Formula	System	Method	Mean d_Ge-Ge to the surface prior to the kick [Å]	Length of the Ge-O bond anchoring it to the surface prior to recoil [Å]	Length of the O-Ge bond anchoring it to the surface prior to recoil [Å]	Ge-O bond distance internal to the group, pre-kick [Å]	net Bader (AIM) charge on the group in the pre-recoil state [e]	pre-recoil average Bader net charge of the oxygen atoms bonded to it [e]
initially bare Ge(100), with buckled dimers (p(2×2)), then modified (added O: 1.6 per nm²)	recoil ejection of GeO from the surface, kick along the outward normal to the group GeO as a whole with ligands that it shared with its neighbours, which has 3 Ge-Ge, 1 Ge-O and 1 O-Ge bonds to the surface and whose Ge lies 0.82 Å below the highest atom, 1.28 nm² cell at 0 K	r2SCAN	2.61	1.98	1.82	1.82	-0.24	-1.23